Formula, Space group, Case, Functional, Remark, Result
a shorted capacitor of wurtzite Al0.67Sc0.33N (0001) between Pt(111) electrodes, -, "8 cation planes thick, ordered alloy with zigzag chains of the rarer cation, fcc Pt strained to fit the film, abrupt single-domain model, with 1/3 N added for each outermost cation at its top interface, polarized toward the top interface, at the interface that the polarization points toward", r²SCAN+rVV10, not checked against measurements, areal density of contacts between nitrogen in the film and platinum in the electrode 10.9 per nm²; d_min(N_film–Pt_electrode) 1.98 angstrom; average length of interfacial contacts between N atoms of the film and Pt atoms of the electrode 1.98 angstrom; areal density of contacts between aluminum in the film and platinum in the electrode 3.6 per nm²; d_min(Al_film–Pt_electrode) 2.61 angstrom; average length of interfacial contacts between Al atoms of the film and Pt atoms of the electrode 2.61 angstrom
monoclinic (P21/c) Hf0.5Zr0.5O2 with La on 3.12% of the cation sites and Ta on 3.12% of the cation sites, -, "stress-free, one quasi-random Hf15Zr15LaTaO64 cell", HSE06, not checked against measurements, mean optical dielectric constant 4.41
zinc-blende BP, F4̄3m, "point defect La_B, 1×10²⁰ cm⁻³ neutral defects, La displaced from the lattice site after relaxation", HSE06 (partly with r²SCAN force constants) + T-matrix and Boltzmann transport, "the same calculation in r2SCAN missed its lab check; from a small supercell, whose images affect the defect strongly; rough, as an atom is too loosely held to be harmonic; the force constants are rough", decrease in the lattice contribution to the thermal conductivity at 300 K 82 %; excess thermal resistivity at 300 K 8.2 m K/kW
Si, -, "V_Si–V_Si pair, N↑ − N↓ equivalent to 0 μB at q = 0 and 1 μB at q = -1", r2SCAN, may be a broken-symmetry spin state; the spin is unsure; such values missed their lab check, "Franck–Condon shift dFC in charge state 0, from the geometry of charge state -1 0.15 eV; Huang–Rhys factor in charge state 0, starting from the geometry of charge state -1 12; 1D effective phonon energy ħΩ, charge 0, 0/-1 CCD 13 meV; Franck–Condon shift dFC in charge state -1, from the geometry of charge state 0 0.14 eV; Huang–Rhys factor in charge state -1, starting from the geometry of charge state 0 12; 1D effective phonon energy ħΩ, charge -1, 0/-1 CCD 12 meV"